formula	space group	method	result
trigonal Rb3Hg2ZnF9	No. 164	r²SCAN	nearest neighbours (Zn–F) 2.02 Å; nearest neighbours (Hg–F) 2.27 Å; nearest neighbours (Rb–F) 3.08 Å
monoclinic NaTl4Cl5	No. 12	r2SCAN+rVV10	mean Bader charge (Na) 0.88 e; mean Bader charge (Tl) 0.72 e; mean Bader charge (Cl) -0.75 e
La3Ni3Ge	C2/m	r²SCAN	resistivity times mean free path along worst axis 36.1 ×10⁻¹⁶ Ω m²
orthorhombic Pr4O3I4	No. 25	r2SCAN+rVV10	hole density of states mass 8.6 m_e; effective density of valence states at 300 K 6.3e+20 per cm³; distance to the next valence band 2.67 eV
TiCu9	C2/m	r²SCAN	unscreened plasma energy of free electrons 4.09 eV; least unscreened plasma energy over polarisations 3.32 eV; lowest plasmon 11.23 eV; plasmonic quality −ε1/ε2 at 633 nm 0.22; sunlight absorbed by an opaque piece 35 %; daylight through a 10 nm film 16 %
monoclinic Ni4Ge3Si	No. 11	r²SCAN	reflectance (450 nm) 48 %; reflectance (550 nm) 54 %; reflectance (633 nm) 56 %; reflectance (650 nm) 55 %
monoclinic La4PtPTe2	No. 10	r2SCAN+rVV10	nearest neighbours (La–Pt) 2.94 Å; nearest neighbours (La–P) 2.98 Å; nearest neighbours (La–Te) 3.25 Å
tetragonal CrMn5Fe2	No. 139	r²SCAN	field gradient Vzz (Cr) 0.12 ×10²¹ V/m²; field gradient's asymmetry (Cr) 0.00; quadrupole coupling size (Cr) 0.436 MHz; highest NQR line (Cr) 0.218 MHz; field gradient Vzz (Fe) -7.48 ×10²¹ V/m²; field gradient's asymmetry (Fe) 0.38